Simulation summary

- Pt5BeSi2(0 0 1) surface in P4/nmm: r²SCAN E_vac − E_F 4.24 eV
- MnSi3P5 in P1: r²SCAN V/N 15.8 Å³ per atom
- TaBeSi(10-12) surface in P63/mmc: r²SCAN γ_surf 1.31 J/m²
- 2H-GaSb, temperature: 300: r2SCAN+rVV10 r2SCAN-BTE phonon thermal conductivity at 300 K, maximised over all directions 30.67 W/m-K, average LTC at 300 K excluding isotope scattering, from r2SCAN Boltzmann transport calculations 29.96 W/m-K, 4-phonon to total scattering rate ratio τ_4ph⁻¹/τ_tot⁻¹ for heat-carrying modes at 300 K (r2SCAN with dispersion correction) 20 %, Λ at κ_cum/κ_L = 0.5 (r2SCAN phonon BTE, 300 K) 270.8 nm, lattice thermal conductivity along the a axis at 300 K from the Boltzmann transport equation with r2SCAN 30.67 W/m-K, lattice thermal cond. κ_latt ∥ b (T = 300 K, r2SCAN, Boltzmann eq.) 30.67 W/m-K [experiment: GaSb (zincblende, F-43m): thermal conductivity 0.33 W/(cm K)]
- SrAg4Au(30-31) surface in P-6m2: r²SCAN γ_surf 0.87 J/m²
- LaMoO3 in Pnma, temperature: 300: HSE06 4-phonon scattering normalised by total scattering for heat-transporting modes at 300 K (phonon Boltzmann equation, HSE06 hybrid DFT) 6.0 %, phonon mean free path at which the normalized cumulative κ_L reaches 0.5 (BTE with HSE06, T = 300 K) 41.1 nm
- Li2Ti3Pd2AuInAl2 in P3m1: B3LYP, of the electrons alone, at long wavelengths birefringence 0.003, refractive index 4.821
- Ni2Cu2H3 in Cmmm, spin-orbit: if heavy: isotropic Eliashberg theory in r2SCAN isotropic Eliashberg T_c (r2SCAN, SOC-corrected where applicable) 0.4 K
- Ag2ZnSnO4 in P2/m, temperature: 300, grain: 50: Boltzmann equation in r2SCAN lattice thermal conductivity (κ_xx + κ_yy + κ_zz)/3 at 300 K (r2SCAN, BTE) 10.07 W/m-K, lowest directional κ_L at 300 K (r2SCAN, phonon BTE) 5.72 W/m-K, κ_L anisotropy (max/min) at 300 K from the r²SCAN phonon BTE 2.94, mean phonon Γ/ω at 300 K (r2SCAN BTE) 2.61 %, off-diagonal share of the lattice thermal conductivity at 300 K from r2SCAN Boltzmann transport 2.47 %, r²SCAN κ_l,avg at T = 300 K and grain size d = 50 nm 4.8 W/m-K
- CaAl2C2 in P-3m1: Meep, on r2SCAN with the gap of HSE06 wire-grid extinction ratio (ER) at λ = 193 nm 35.9 dB, WGP transmittance at 193 nm 21 %
- Sr3Au2Al2O5 in I213: G0W0 with spin-orbit coupling calculated energy band gap 2.87 eV
- Sn3Ta4O13(0001) surface in R3: r²SCAN γ_surf 0.78 J/m²